LAK on r2SCAN geometries predicts that the 24 Ga atoms in amorphous InGaZnO4 (cooled at 3 K/ps) (defect-free, quenched sample 1) (remark: such values missed their lab check; a learned potential made the glass) has an average magnitude of the ⁷¹Ga quadrupole coupling constant C_Q over all Ga atoms of 16.4 MHz, an average magnitude of C_Q(⁷¹Ga) for the 15 Ga atoms bonded to 4 O of 18.7 MHz and an average magnitude of C_Q(⁷¹Ga) for the 9 Ga atoms bonded to 5 O of 12.6 MHz.

HSE06 on r2SCAN geometries predicts that the 6 Ga atoms in amorphous In-Ga-Zn-O (In:Ga:Zn = 10:1:1) (defect-free, melt-quenched sample 2) (remark: such values missed their lab check; a learned potential made the glass) has an average magnitude of the ⁷¹Ga quadrupole coupling constant C_Q over all Ga atoms of 14.0 MHz, an average magnitude of C_Q(⁷¹Ga) for the 3 Ga atoms bonded to 4 O of 14.7 MHz and an average magnitude of C_Q(⁷¹Ga) for the 3 Ga atoms bonded to 5 O of 13.4 MHz.

r2SCAN with semicore states predicts that the 18 Ga atoms in amorphous In-Ga-Zn-O (In:Ga:Zn = 1:1:2) (defect-free, melt-quenched sample 5) (remark: such values missed their lab check; a learned potential made the glass) has an average magnitude of the ⁷¹Ga quadrupole coupling constant C_Q over all Ga atoms of 14.6 MHz and an average magnitude of C_Q(⁷¹Ga) for the 17 Ga atoms bonded to 4 O of 14.2 MHz.

r2SCAN meta-GGA gives the 18 Ga atoms in amorphous In-Ga-Zn-O (In:Ga:Zn = 2:1:1) (defect-free, melt-quenched sample 3) (remark: such values missed their lab check; a learned potential made the glass) an average magnitude of the ⁷¹Ga quadrupole coupling constant C_Q over all Ga atoms of 15.3 MHz, an average magnitude of C_Q(⁷¹Ga) for the 12 Ga atoms bonded to 4 O of 16.0 MHz and an average magnitude of C_Q(⁷¹Ga) for the 5 Ga atoms bonded to 5 O of 14.7 MHz.